Computed values

PBEsol gives cadmium telluride (space group P6_422, #181) (under uniaxial strain of -2% in the [0001] direction) a strain-induced change in total energy of 1.512 meV per atom and a stress along the uniaxial loading direction (positive for tension) of -0.626 GPa.
PW91 gives SrCd2Si2 (strontium cadmium silicide) (space group P-3m1, #164) an enthalpy of formation of -0.05 eV per atom.
r²SCAN+D3(BJ) predicts that Nb3VC2 (niobium vanadium carbide) (space group P3m1, #156) (shear strain of +1.5% between the [1-100] and [11-20] directions) has a strain-induced change in total energy of 1.213 meV per atom and a shear stress of 2.159 GPa.
PBE gives intermetallic LiAg2Al (space group Fm-3m, #225) (constrained to the LiAg2In lattice) a mean density of states in a window of roughly ±0.2 eV centred on EF of 0.308 states/eV per atom, a ⟨vF⟩ of 11.33 10⁵ m/s, a VRH shear modulus G of 20.86 GPa, an aggregate Young's modulus Y (VRH) of 51.84 GPa, a second-order elastic constant C11 of 46.74 GPa and a second-order elastic constant C12 of 27.00 GPa.
r²SCAN+D3(BJ) predicts that InGaAlAs3 (space group Pmm2) (+0.75% uniaxial strain along [001]) has a calculated lowest direct bandgap of 0.949 eV.
PBEsol gives YAlN2 (yttrium aluminum nitride) (space group P3m1, #156) (constrained to the InAlN2 lattice) (remark: without LO-TO splitting) a highest-frequency Γ mode without LO–TO splitting of 782 cm^-1.
PBE gives Ba2SrZr3O9 (barium strontium zirconium oxide) (space group Pmm2, #25) an enthalpy of formation of -3.27 eV per atom.
optB86b-vdW gives GaInSeTe (space group P-6m2, #187) (remark: doubtful: it includes the strain energy of another functional's geometry) an enthalpy of formation of -0.35 eV per atom.
PBEsol predicts that CuIn2SnO6 (copper indium tin oxide) (space group P-6m2, #187) (at a pressure of 20 GPa) has a total magnetic moment per atom of 0.09 μB per atom.
PBE gives Ba2HfZrS6 (barium hafnium zirconium sulfide) (space group P-3m1, #164) a ρ of 4.729 g/cc, a ⟨dNN⟩ of 2.732 Å, an a-axis lattice constant of 6.924 Å, a c lattice constant of 6.230 Å and an average of the 2 shortest interatomic distances from the S site of 2.556 Å.
PBE+SOC gives a sheet of WSSe (+0.8% biaxial strain in its plane) a calculated lowest direct bandgap of 1.453 eV.
PET-OMat-S (machine-learned potential) predicts that Y3Sc4InN8 (yttrium scandium indium nitride) (space group Pmmm, #47) has an average volume per atom of 13.0 Å3/atom.
PBEsol predicts that hexagonal CoNiP (space group P-62m) has an average volume per atom of 10.4 Å3/atom.
PBE+U gives YAgV2O6 (yttrium silver vanadium oxide) (space group Pmn2_1, #31) an average volume per atom of 11.3 Å3/atom.
AM05 gives Ba2ScTaO6 (barium scandium tantalum oxide) (space group P4/mmm, #123) an enthalpy of formation of -3.36 eV per atom.
r2SCAN predicts that MoCrC2 (molybdenum chromium carbide) (space group P-3m1, #164) has an enthalpy of formation of 0.09 eV per atom.